harmonic transition-state theory on RPBE//rev-vdW-DF2 predicts that HI(ads) → H(ads) + I(ads) over Rh(111) at 3.0 nm⁻² CH<sub>2</sub>CHCH<sub>2</sub> precoverage (cell cross-section 1.01 nm^2) (remark: an adsorbed state may be short-lived; the saddle is mainly another motion than the bond's breaking; the reactant is unbound in this method, so this means little) has a log10 of the forward rate coefficient in s⁻¹ at 200 °C of 13.0, a log10 of the forward rate coefficient in s⁻¹ at 300 °C of 13.0 and a log10 of the forward rate coefficient in s⁻¹ at 400 °C of 12.9.
ωB97X-D3(BJ) predicts that the reactant complex of the gas-phase protolysis WO(CH3O)Cl3 + CH3OH → WO(CH3O)2Cl2 + HCl (singlet) has a d(W–Cl) for the bond broken by the reaction of 2.35 Å, a Mayer bond order (MBO) of the W–Cl bond cleaved during the reaction of 0.94, a d(H–O) for the bond broken by the reaction of 0.97 Å, a Mayer bond order (MBO) of the H–O bond cleaved during the reaction of 0.93, a tungsten–oxygen distance for the bond that the reaction forms of 2.43 Å and a Mayer bond order (MBO) of the W–O bond created during the reaction of 0.23.